Calculated properties

- BaFe2As4O14 (space group C2/c): MACE-MPA-0 (machine-learned potential) (remark: not the ground state) G_VRH 28.65 GPa, modulus of elasticity (Hill average) 68.86 GPa, isotropic Poisson ratio (VRH) 0.202, longitudinal wave velocity of the polycrystalline aggregate 4.296 km s⁻¹, polycrystalline shear wave velocity 2.626 km s⁻¹, ΘD (elastic) 352.4 K
- MnCo2PdNi4 (space group Pmmm): MACE-MPA-0 (machine-learned potential) G_VRH 93.47 GPa, modulus of elasticity (Hill average) 238.3 GPa, isotropic Poisson ratio (VRH) 0.275, longitudinal wave velocity of the polycrystalline aggregate 5.766 km s⁻¹, polycrystalline shear wave velocity 3.214 km s⁻¹, ΘD (elastic) 468.1 K
- ordered In0.25Ga0.75As0.75Sb0.25 (space group P3m1): PET-MAD-S 1.6 (machine-learned potential) G_VRH 32.86 GPa, modulus of elasticity (Hill average) 82.78 GPa, C11 103.4 GPa, C12 39.44 GPa, C13 25.72 GPa, C33 128.8 GPa
- ordered Cd0.4Zn0.6S0.8Te0.2 (space group R3m): PET-OMAD-S (machine-learned potential) G_VRH 20.17 GPa, modulus of elasticity (Hill average) 54.45 GPa, C11 85.83 GPa, C12 46.27 GPa, C13 40.51 GPa, C33 121.1 GPa
- Fe7Cu (space group Fm-3m): EAM (force field) G_VRH 29.63 GPa, modulus of elasticity (Hill average) 81.51 GPa, C11 115.0 GPa, C12 106.4 GPa, C44 79.14 GPa, isotropic Poisson ratio (VRH) 0.376
- Fe6InSi (space group R-3m): PET-OMat-S (machine-learned potential) G_VRH 49.74 GPa, modulus of elasticity (Hill average) 132.2 GPa, C11 239.2 GPa, C12 79.07 GPa, C13 65.17 GPa, C33 260.3 GPa
- CaNi5Se6 (space group C2/m): PET-OMat-S (machine-learned potential) G_VRH 23.99 GPa, modulus of elasticity (Hill average) 64.75 GPa, isotropic Poisson ratio (VRH) 0.349, longitudinal wave velocity of the polycrystalline aggregate 4.024 km s⁻¹, polycrystalline shear wave velocity 1.937 km s⁻¹, ΘD (elastic) 249.8 K
- Pd8Cd (space group I4/mmm): GFN1-xTB (tight binding) G_VRH 21.59 GPa, modulus of elasticity (Hill average) 61.10 GPa, C11 150.4 GPa, C12 96.32 GPa, C13 112.0 GPa, C33 137.1 GPa
- CrVO4-type GaPO4: SevenNet-l3i5+D3(BJ) (machine-learned potential) G_VRH 73.11 GPa, modulus of elasticity (Hill average) 179.5 GPa, isotropic Poisson ratio (VRH) 0.227, longitudinal wave velocity of the polycrystalline aggregate 6.893 km s⁻¹, polycrystalline shear wave velocity 4.094 km s⁻¹, ΘD (elastic) 617.4 K
- β-PbO: r²SCAN+D3(BJ) G_VRH 13.75 GPa, modulus of elasticity (Hill average) 35.49 GPa, isotropic Poisson ratio (VRH) 0.291
- Lu3NiGa2Zn3 (space group P-62m): PET-OMat-S (machine-learned potential) G_VRH 45.41 GPa, modulus of elasticity (Hill average) 114.6 GPa, C11 130.4 GPa, C12 44.36 GPa, C13 64.03 GPa, C33 117.8 GPa
- YAuPd4 (space group F-43m): PET-OMat-S (machine-learned potential) G_VRH 48.97 GPa, modulus of elasticity (Hill average) 130.6 GPa, C11 182.2 GPa, C12 105.2 GPa, C44 57.54 GPa, isotropic Poisson ratio (VRH) 0.334